DFT results

H_i in low-density a-InGaZnO₄ (ρ = 4.75 g/cm³), 168-atom supercell, sample 4
functional: HSE06 + transition-state theory with r²SCAN prefactors
remark: a learned potential made the glass; the activation energy is too high, to judge by measurements
log₁₀ Dq (cm² s⁻¹), q = +1, at 100 °C: -16.1
log₁₀ Dq (cm² s⁻¹), q = +1, at 200 °C: -13.0
log₁₀ Dq (cm² s⁻¹), q = +1, at 300 °C: -11.0
log₁₀ Dq (cm² s⁻¹), q = +1, at 400 °C: -9.7